Calculated properties

the reaction SiH2F2* → SiHF2* + H* on Mo(321) by RPBE//rev-vdW-DF2 (remark: it probably has a faster way to split) => E_TS − E_IS, with the adsorbed reactant as initial state 0.03 eV, apparent activation energy relative to the gas-phase reactant -1.32 eV
clean Cu(111), tetrakis(dimethylamido)hafnium adsorbed on a full inhibitor layer of butyl(dimethylamino)dimethylsilane (bound by SiMe2(nBu)(NMe2) → SiC8H20N* + ½ H2; 1.3 per nm²), less one molecule per cell,, A = 1.48 nm², P = 10 Pa by transition-state theory on rev-vdW-DF2//r2SCAN+rVV10 (remark: not checked against measurements; with estimated vibrations) => lg θ_eq for molecular adsorption at 250 °C, with no reactions considered -9.0
clean TiN(100), reaction Mo(NtBu)2(NMe2)2 → Mo(NtBu)2(NMe2)* + NMe2* (Mo(NtBu)2(NMe2)2 = bis(tert-butylimido)bis(dimethylamido)molybdenum) at a full inhibitor layer of pyridine (bound by pyridine → C5H4N* + ½ H2; 4.5 per nm²), less one molecule per cell,, A = 1.78 nm², P = 10 Pa by transition-state theory on rev-vdW-DF2//r2SCAN+rVV10 (remark: not checked against measurements; from a constrained structure, not a true saddle; with estimated vibrations) => Arrhenius activation energy of the reaction from the adsorbed state at 250 °C 1.36 eV, log10(k/s⁻¹) from the adsorbed state at 250 °C -4.5, log10 of the one-way (forward) rate per site in s⁻¹ at 250 °C, with no reverse reaction -15.2
rutile germanium dioxide in P42/mnm, no. 136, Si incorporated on the Ge sublattice complexed with a vacancy on the O sublattice, charge +2, atom: O with 1 Si at 1.65 Å and 2 Ge at 1.89 Å, 1.7 Å from the defect by r2SCAN => net Bader charge on O in the ground state -1.45 e, shift in the QTAIM atomic charge of O from its value in the defect-free crystal -0.16 e
amorphous Ga-Zn-O with Ga:Zn = 5:1, Ga atom (neighbours O at 1.85, 1.85, 1.86, 1.89 and 2.29 Å; nearest metal Ga at 3.00 Å; 3.01 Å from the defect) at interstitial H (charge 0; as H on metal; nearest metals Ga at 2.0 Å, Ga at 2.4 Å, Ga at 2.9 Å, Ga at 3.0 Å and Ga at 3.0 Å) by HSE06 on r2SCAN geometries (remark: a learned potential made the glass; this form is never the stable one in HSE06) => s-orbital spin population in the atom's PAW sphere -0.001 electrons, atomic p spin population (PAW sphere) -0.001 electrons, spin-up minus spin-down d occupation in the atom's PAW sphere 0.001 electrons
reaction of HF with Si(OH)3–OSiH3 (model compound for SiO2) that cleaves the Si–O linkage in aqueous solution, no further explicit waters, etchant at 1 mol/L, an alternative to the lowest path found, associative path by ωB97M-V/SMD//B3LYP-D4 (remark: this method missed its lab check) => Gibbs free energy of activation ΔG‡ at 25 °C for the greatest climb from the reactants or any previously reached minimum 96.0 kJ mol⁻¹
gas-phase reaction SbOF⁻ → SbO⁻ + F by ωB97M-V//ωB97X-D3(BJ) (remark: not checked against measurements) => fragmentation energy at 0 K 4.81 eV
α-alumina in R-3c, no. 167, vacancy on the Al sublattice, charge +2, spin 3/2, about C1 symmetry, nucleus: Al with 6 O at 1.82 to 2.00 Å, 3.49 Å from the atom with the most spin by r2SCAN on HSE06 geometries (remark: a lower, rearranged state exists; the state is in doubt) => spin-up minus spin-down electron count in the atom's Voronoi cell -0.008 electrons